DFT-r2SCAN gives monoclinic Ba₂SrNbO₆ [C2/m, no. 12] an E_form of -2.91 eV atom⁻¹.

r2SCAN+rVV10 gives CsKPbBr4 [I4mm] an E_form of -1.54 eV atom⁻¹.

r2SCAN+rVV10 gives orthorhombic CsYbAlSe₃ [Cmcm, no. 63] an E_form of -1.63 eV atom⁻¹.

r2SCAN+rVV10 gives monoclinic RbMgUTe₃ [P2₁/m, no. 11] an E_form of -1.14 eV atom⁻¹.

DFT-r2SCAN predicts that Co2NiIr2 [P-1] has an E_form of 0.03 eV atom⁻¹.

r2SCAN+rVV10 predicts that orthorhombic Cs₂LiAsS₄ [Cmc2₁, no. 36] has an E_form of -1.06 eV atom⁻¹.

DFT-r2SCAN gives monoclinic Na₃Y₂NpS₆ [C2/m, no. 12] an E_form of -2.07 eV atom⁻¹.

DFT-r2SCAN gives rhombohedral Zr₃AuZn₈ [R3m, no. 160] an E_form of -0.31 eV atom⁻¹.

r2SCAN+rVV10 predicts that orthorhombic Cs₃Na₂SnP₃ [Cmce, no. 64] has an E_form of -0.57 eV atom⁻¹.

r2SCAN+U+rVV10 gives tetragonal Tl₅CoCl₈ [I4̄m2, no. 119] an E_form of -0.96 eV atom⁻¹.

DFT-r2SCAN predicts that tetragonal La₂Sc₂Ge₂O [I4/mmm, no. 139] has an E_form of -1.67 eV atom⁻¹.

DFT-r2SCAN predicts that hexagonal Zr₂Pd₃Al [P6₃/mmc, no. 194] has an E_form of -0.72 eV atom⁻¹.

r2SCAN+U gives monoclinic CeScCl₅ [P2₁/m, no. 11] an E_form of -2.44 eV atom⁻¹.

DFT-r2SCAN gives tetragonal YZrAs₂ [P4/mmm, no. 123] an E_form of -1.50 eV atom⁻¹.

DFT-r2SCAN predicts that hexagonal Sr₃TcH₇ [P6₃/mmc, no. 194] has an E_form of -0.56 eV atom⁻¹.

DFT-r2SCAN gives tetragonal Mg₆NiRh₂ [P4₂/mnm, no. 136] an E_form of -0.29 eV atom⁻¹.